Calculated properties

gas-phase ion-pair formation e⁻ + W(CO)4(NCMe) → W(CO)3(NCMe)⁻ + CO⁺ + e⁻, NCMe: acetonitrile; PBE0-D3(BJ)//ωB97X-D3(BJ) (remark: not checked against measurements); thermochemical threshold energy at 0 K: 14.26 eV
gallium zinc oxide (amorphous, 1 Ga per 5 Zn), Zn atom (neighbours O at 1.91, 1.98 and 2.05 Å; nearest metal Zn at 2.81 Å; 2.03 Å from the defect) with the most spin in its sphere at an O vacancy holding one H (charge 0; as H on metal; the missing O was bonded to 5 Zn; nearest metals Zn at 2.0 Å, Zn at 2.2 Å, Zn at 2.2 Å, Zn at 2.4 Å and Zn at 2.4 Å); HSE06 on r2SCAN geometries (remark: a learned potential made the glass; it may ionize in a larger cell; this form is never the stable one in HSE06); net s spin on the atom (in its PAW sphere): 0.079 electrons; net p spin on the atom (in its PAW sphere): 0.058 electrons; net d spin on the atom (in its PAW sphere): 0.007 electrons
vacuum-separated ZrO$_2$ (111) slab containing 2 cation planes and constructed from the nonpolar orthorhombic structure (space group Pbcn), indexed on a 5.0 × 5.6 × 5.2 Å cell, bare; one-shot HSE06 on r2SCAN+rVV10 orbitals and geometries (remark: not checked against measurements; the Pbcn crystal isn't quite a minimum; it may have no barrier to the lower form; only metastable); surface energy (mean of both faces): 1.19 J/m²; energy relative to the bulk monoclinic (P21/c) phase: 1004.8 meV per cation
the gas-phase reaction W(CO)5(py) → W(CO)5 + pyridine, py: pyridine; PBE0-D3(BJ) (remark: this method missed its lab check); bond dissociation enthalpy at 298 K: 158.4 kJ/mol; reaction entropy at 298 K and 1 bar: 170 J/(mol K)
CH$_3$CH adsorbed on the Al-terminated θ-CuAl$_2$(001) surface; rev-vdW-DF2; shortest bond from adsorbate C to surface Al: 2.00 Å; longest C-H bond length within the adsorbate: 1.11 Å; C-C bond length within the adsorbate: 1.53 Å
cubic In$_2$O$_3$, boron substitutional on indium (BIn), on the 24d site with 6 O neighbours at a mean 2.19 Å; r2SCAN with HSE06 band edges; lowest stable charge: 0.00 e
CHCHCHCCCHO* + O* -> CCHCHCCCHO* + OH* on Rh (211); harmonic transition-state theory on optB88-vdW//rev-vdW-DF2 (remark: the same calculation in rev-vdW-DF2 missed its lab check on barriers); log10 of the forward rate constant in s⁻¹ (200 °C, per site at unit coverages): 0.5; log10 of the forward rate constant in s⁻¹ (300 °C, per site at unit coverages): 2.7; log10 of the forward rate constant in s⁻¹ (400 °C, per site at unit coverages): 4.2; log10 of the backward rate constant in s⁻¹ (300 °C, per site at unit coverages): -1.4
a-InGaZnO (In:Ga:Zn = 2:2:1), O atom (bonded to 2 In and 1 Ga at 1.86 to 2.27 Å), defect-free, quenched sample 6; r²SCAN (remark: such values missed their lab check; a learned potential made the glass); quadrupole coupling C_Q of ¹⁷O: 5.06 MHz; field-gradient asymmetry η: 0.26
4-layer stack of BN in Ab Ba Ab Ba stacking, sites lettered from the bottom, anions in capitals; rev-vdW-DF2 (remark: not checked against measurements); valence band maximum relative to the vacuum above: -6.026 eV; conduction band minimum relative to the vacuum above: -1.778 eV
gaseous RuMe4⁺, cation of: tetramethylruthenium; ωB97M-V//ωB97X-D3(BJ); ground-state spin multiplicity: 2
F-covered Si(100)-p(2×1) with all dimers doubly occupied (one F per dimer Si), O atom (in OH; bonded to H, and to Si of the surface; accepting an H bond from O) of reacted H2O2 (split into 2 × OH (on Si)), coverage 0.85 per nm²; HSE06 ΔSCF on r2SCAN+rVV10 geometries (remark: not checked against measurements; other products may be lower); core-level O 1s binding-energy shift (relative to O bonded to H and O in gaseous H2O2): -1.62 eV
amorphous SiO$_2$ with 4.1 OH/nm², Mo(C6H6)2 adsorbed on a full inhibitor layer of bis(dimethylamino)dimethylsilane (bound by SiMe2(NMe2)2 + H* → SiC4H12N* + C2H7N; 2.1 per nm²), less one molecule per cell,, 1.45 nm² cell, gas at 10 Pa; transition-state theory on optB88-vdW//r2SCAN+rVV10 (remark: not checked against measurements; a structure isn't fully relaxed; one patch of a glass that a learned potential made; the reference layer relaxed to a lower form; the slab has a lower form; with estimated vibrations); log10 of the equilibrium fractional coverage by the intact molecule, ignoring reactions (250 °C): -4.1
gaseous La(dmp)3, dmp: 3-dimethylaminopropyl; PBE0-D3(BJ); shortest La-C distance (centre to ligand): 2.573 Å; longest La-C distance (centre to ligand): 2.579 Å; shortest La-N distance (centre to ligand): 2.712 Å; longest La-N distance (centre to ligand): 2.864 Å; intrinsic atomic orbital charge on the central La: 1.10 e; Bader charge on the central La: 1.97 e
the gas-phase dissociative electron attachment e⁻ + MoF4Cl2 → MoF3Cl2 + F⁻; CCSD(T)//ωB97X-D3(BJ) (remark: not checked against measurements; some of this molecule's thresholds have a large triples correction); thermochemical threshold energy at 0 K: -0.12 eV
the reaction SiH2F* → SiHF* + H* on Mo(110); rev-vdW-DF2; Si-H distance in the transition state (breaking bond): 1.86 Å; magnitude of the transition state's imaginary frequency (rigid slab): 373 cm-1; net Bader charge on the adsorbate in the transition state: -0.63 e; zero-point correction to the forward barrier: -0.03 eV
trigonal Ni$_2$Al$_3$ in P$\bar{3}$m1, trigonal, cobalt substitutional on aluminum (CoAl), the 1a Al site; RPBE (remark: not checked against measurements); formation energy relative to that of Co's most stable site (extreme Ni-rich limit, where a native defect costs no energy): 1.77 eV; formation energy relative to that of Co's most stable site (extreme Al-rich limit, where a native defect costs no energy): 3.14 eV; formation energy relative to that of Co's most stable site (chemical potentials midway between their two extremes): 2.39 eV